Compound & Case & Theory & Remark & Result \\
\hline
amorphous SiO2 with 4.1 OH per nm², carrying the product of O-H* + Mo(C6H6)2 → O-Mo(C6H6)(C6H6·H)* & reaction Mo(C6H6)(C6H6·H)* + H2 → MoH(C6H6)(C6H6·H)* + H* (with that H on an atom that held the fragment, and then MoC12H14 leaves to the gas), 1.45 nm² cell & HSE06-D3(BJ)//r²SCAN+rVV10 & not checked against measurements; a lower path may exist; one patch of a glass that a learned potential made; the precursor's own reaction is doubtful; the slab has a lower form & ΔE‡ (from the adsorbed state) 0.66 eV; energy of the transition state with respect to the separated reactants 0.55 eV \\
mixed OH- and H-terminated Si(100)-(2×1), one of each on every dimer, OH all on one side of the dimer row & reaction O-H* + O-Hf(NEtMe)3* → (O)2Hf(NEtMe)2* + HNEtMe (later ligand exchange; following O-H* + Hf(NEtMe)4 → O-Hf(NEtMe)3* + HNEtMe; the grafted Hf is bonded to one O of the surface), 1.18 nm² surface cell & HSE06-D3(BJ)//r²SCAN+rVV10 & r2SCAN+rVV10 missed its lab check on barriers; may be largely strain & activation energy 0.21 eV; reverse barrier from the adsorbed products 1.14 eV; effective energy barrier including the desorption step (largest climb from any state to any later state) 0.90 eV \\